First-principles data

Crystal  Symmetry  Case  Functional  Remark  Result
monoclinic Cu4Co2SiGeO10  Cm, No. 8  -  AM05+U  -  magnetization M 0.56 μB/atom
tetragonal BaMgPt2In  I-4m2, No. 119  -  HISS  -  C33 122.8 GPa; C44 26.24 GPa; VRH Poisson's ratio 0.359
D022 NbPd3  I4/mmm, No. 139  W_{Nb}, 1/9 substitution  SG4  -  electronic DOS in a window of about ±0.4 eV centered on the Fermi energy 0.511 states/eV per atom
monoclinic Ca3Al2Ge4  C2/m, No. 12  -  PET-OMat-S (machine-learned potential)  without LO-TO splitting  top zone-centre optical mode 301 cm^-1
Ti2MoAl  P4/mmm  -  PBEsol  without LO-TO splitting  top zone-centre optical mode 316 cm^-1
ScAgCuIn  F-43m  (110) surface, 13.8 Å film  r²SCAN+D3(BJ)  -  electronic DOS in a window of about ±0.2 eV centered on the Fermi energy 0.491 states/eV per atom
rhombohedral Mg3ZnGe2O8  R-3m, No. 166  Sb_{Ge}, 1/4 substitution  r2SCAN  -  ΔE_sub 2.65 eV
monoclinic MnCoO4  C2/m, No. 12  -  r2SCAN  -  maximum spin magnetic moment on a single atom 2.678 Bohr magnetons
cubic perovskite BaNbO3  -  -  PBEsol  -  electronic DOS in a window of about ±0.4 eV centered on the Fermi energy 0.243 states/eV per atom
tetragonal RuCu3Al4  P4/mmm, No. 123  neutral Cu_{Ru}, pure-element reservoirs, 32-atom supercell  r²SCAN+D3(BJ)  -  formation energy 1.10 eV
monoclinic BaSr3Zr4O12  Pm, No. 6  neutral V_{O} (site 3 of 8), pure-element reservoirs, 40-atom supercell  r2SCAN  -  formation energy 7.03 eV
rhombohedral SnGe3Se3Te  R3m, No. 160  -  SevenNet-l3i5 (machine-learned potential)  -  C44 16.42 GPa; VRH Poisson's ratio 0.310; longitudinal wave velocity of the polycrystalline aggregate 3.187 km/s; transverse elastic wave velocity in the polycrystal 1.671 km/s; ΘD (elastic) 187.3 K
cubic Bi4Si3O12  I-43d, No. 220  Zn_{Bi}, 1/8 substitution  r2SCAN  -  M_tot per cell 1 Bohr magnetons; maximum spin magnetic moment on a single atom 0.056 Bohr magnetons
PbCdOCl2  P21/c  (001) surface, 8.9 Å film  HSE06  -  specific surface energy 0.43 J/m2
tetragonal K2CdSnS4(001) surface  I-42m, No. 121  6.7 Å slab  r²SCAN+D3(BJ)  -  conduction band minimum below the vacuum level 5.75 eV
monoclinic NbSnS4  C2/m, No. 12  -  r²SCAN+D3(BJ)  -  mean atomic volume 21.7 Å3/atom
tetragonal Cd4OF6  P4_2/nmc, No. 137  S_{F} (site 1 of 2), 1/24 substitution  PBEsol  -  M_tot per cell 1 Bohr magnetons; maximum spin magnetic moment on a single atom 0.421 Bohr magnetons
W3CrB4  P1  Se substituting for B (site 4 of 4), 1 in 16  HSE06  -  ΔE_sub 5.34 eV
orthorhombic YBO2Se  Cmc2_1, No. 36  S_{O} (next to 2 B), 1/12 substitution  HSE06  doubtful: it includes the strain energy of another functional's geometry  ΔE_sub 4.15 eV
Ca3Au9Sn2  C2/m  neutral Au vacancy (next to 4 Au and 4 Sn), 28-atom cell, from the pure elements  PBEsol  -  formation energy 0.75 eV
triclinic Ga3AlN2P2  P1, No. 1  neutral V_{P} (site 4 of 4), pure-element reservoirs, 32-atom supercell  PBEsol  doubtful: it relaxed to a cell whose proportions differ from the given one's by over 8%  formation energy 2.13 eV
trigonal Ag2Cr2TiSe6(10-11) surface  P-31m, No. 162  8.3 Å slab  PBEsol  -  maximum spin magnetic moment on a single atom 2.790 Bohr magnetons
rhombohedral RhPt4(10-11) surface  R-3m, No. 166  4.8 Å slab  r2SCAN  -  work function 5.66 eV
orthorhombic NbPt2  Immm, No. 71  -  r2SCAN  -  calculated band-gap energy 0.00 eV